formula & space group & system & functional & remark & surface energy σ [J/m2] \\
\hline
wurtzite aluminium arsenide & - & (11$\bar{2}$0) slab, 8.1 Å thin film & DFT (r2SCAN) & doubtful: it includes the strain energy of another functional's geometry & 0.8 \\
CaF2-type nickel disilicide & - & (110) slab, 11.5 Å thin film & DFT (PBE) & doubtful: it includes the strain energy of another functional's geometry & 1.1 \\
CuAl$_{3}$ & Pm$\bar{3}$m & (111) slab, 4.5 Å thin film & DFT (PBEsol) & - & 1.0 \\
wurtzite aluminum monophosphide & P6$_{3}$mc & (11$\bar{2}$0) slab, 13.5 Å thin film & DFT (PBEsol) & - & 0.9 \\
ordered LiBiSe$_{1.5}$S$_{0.5}$ & Imm2 & (100) slab, 5.6 Å thin film & PET-OMAD-S (machine-learned potential) & - & 0.2 \\
CrTiHfN3 & I4mm & (110) surface, 4.3 Å film & DFT (PBEsol) & - & 1.4 \\
PtPdSi & I-4m2 & (100) surface, 8.2 Å film & PW91 & doubtful: it includes the strain energy of another functional's geometry & 1.3 \\
TiGeSi & C2/c & (001) slab, 8.7 Å thin film & DFT (PBE) & - & 1.7 \\